crystal; space group; theory; remark; result
Li4AgI5; R3m; DFT (PBEsol); -; "hole eff. mass (directional harmonic avg.) 0.663 mₑ; G_VRH 4.97 GPa; Hill-averaged Young's modulus 13.67 GPa; c11 26.76 GPa; c12 15.42 GPa"
SrSeS; Cmcm; r²SCAN+D3(BJ); -; hole eff. mass (directional harmonic avg.) 0.623 mₑ
PbAg2Se2; I4/mmm; MS0; doubtful; hole eff. mass (directional harmonic avg.) 0.236 mₑ
LiAgGa2S4; I-4, #82; r²SCAN+D3(BJ)-ATM; doubtful; hole eff. mass (directional harmonic avg.) 1.786 mₑ